Calculated properties

Pt3Zn2Sb [P-3m1]
functional: HSE06
remark: doubtful: it relaxed to a cell whose proportions differ from the given one's by over 8%
average DOS within approximately ±0.2 eV of the Fermi level: 0.228 states/eV per atom

Ba2Zn4AlGaSn2 [Amm2]
functional: PBEsol
remark: doubtful
average DOS within approximately ±0.2 eV of the Fermi level: 0.378 states/eV per atom

AgAu5Ga2 [I4/mmm]
functional: PBEsol
remark: doubtful
average DOS within approximately ±0.2 eV of the Fermi level: 0.265 states/eV per atom

L12 CrPd3 [Pm-3m], +2.25% shear strain between [110] and [001]
functional: PBEsol
remark: not the ground state
average DOS within approximately ±0.2 eV of the Fermi level: 1.312 states/eV per atom
mean Fermi velocity ⟨vF⟩: 2.577 10⁵ m/s
spin polarization near the Fermi level: 58.00 %
largest atomic spin magnetic moment: 2.689 μB
E_strain: 2.655 meV/atom
shear stress σs: 2.672 GPa